{"compound": "alpha-KHoW₂O₈", "method": "HSE06", "ΔHf [eV atom⁻¹]": -2.6}
{"compound": "As1 Cr7 Cs24 O28", "space_group": "P1, No. 1", "method": "r²SCAN", "ΔHf [eV atom⁻¹]": -1.9}
{"compound": "Ba1 Li1 Sb1", "space_group": "P4/nmm, No. 129", "method": "r²SCAN", "ΔHf [eV atom⁻¹]": -1.1}
{"compound": "As2 Ca1 Ru2", "space_group": "I4/mmm, No. 139", "method": "r²SCAN", "ΔHf [eV atom⁻¹]": -0.7}
{"compound": "S5 Se2 Y5", "space_group": "C2/m, No. 12", "method": "r²SCAN+rVV10", "ΔHf [eV atom⁻¹]": -2.3}
{"compound": "Co3 Ni2 O8", "space_group": "C2/m, No. 12", "method": "r²SCAN", "ΔHf [eV atom⁻¹]": -1.1}
{"compound": "Cs1 Hf4 S8", "space_group": "R3̄m, No. 166", "method": "r²SCAN+rVV10", "ΔHf [eV atom⁻¹]": -1.8}
{"compound": "C1 Dy5 Ge3", "space_group": "P6₃/mcm, No. 193", "method": "r²SCAN", "ΔHf [eV atom⁻¹]": -0.9}
{"compound": "Cu1 Pr1 Se3 Sr1", "space_group": "Pnma, No. 62", "method": "r²SCAN", "ΔHf [eV atom⁻¹]": -1.8}
{"compound": "Si2 Te1", "space_group": "Pmmn, No. 59", "method": "optB86b-vdW", "ΔHf [eV atom⁻¹]": 0.1}
{"compound": "Cu4Hg8Ga3RhS16", "space_group": "I-4", "method": "r²SCAN", "ΔHf [eV atom⁻¹]": -0.4}
{"compound": "B1 Ni3 Th1", "space_group": "Imma, No. 74", "method": "r²SCAN+rVV10", "ΔHf [eV atom⁻¹]": -0.5}